Computed values

- Al₅PAs₂Sb₂ (space group Imm2): r2SCAN mean atomic volume 25 Å3/atom